Task: estimate the HSE06 hybrid DFT result for a F(i) center in zinc-blende gallium monophosphide.
Answer: d_min(F–P), q = +1 1.69 Å and d_min(F–Ga), q = -1 2.21 Å